Simulation summary

An ordered monolayer of the carboxylic acid C12H25NO2 (R-COOH → RCOO* + H*, R = 11-aminoundecyl, H* on a surface anion) on pristine (10-10) surface of wurtzite ZnO (3.98 molecules per nm², 2 per cell) was studied in r2SCAN+rVV10 on rev-vdW-DF2 geometries (remark: not checked against measurements), where its per-molecule reaction energy ΔE$_r$ (from the uncoated surface and gaseous reactant, ΔE$_r$ < 0 favorable) equals -3.21 eV.
An O atom (neighbours Ga at 1.84 Å (which has 4 O), Ga at 1.85 Å (4 O), In at 2.19 Å (6 O)) in indium gallium oxide (amorphous, 1 In per 5 Ga) (defect-free, quenched sample 8, 1 eV broadening, energy scale calibrated to ZnO's measured peak) was studied in LAK with a full core hole on r2SCAN geometries (remark: such values missed their lab check; a learned potential made the glass), where its oxygen K-edge photoabsorption onset (defined by σ reaching 0.25 Mb) equals 532.68 eV, its center of mass of the O K-edge XAS spectrum between 528 and 548 eV equals 538.64 eV, its O K-edge XANES peak energy (peak 1 of 2) equals 534.4 eV and its O K-edge absorption peak energy (2nd of 2 peaks) equals 538.1 eV.